Computed values

According to DFT (r2SCAN), carbon replacing aluminum in α-alumina (charge state 0, C3 symmetry) has an average distance between the defect C atom and 3 neighboring O atoms of 1.408 Å and a net integrated spin magnetization of 1 μB.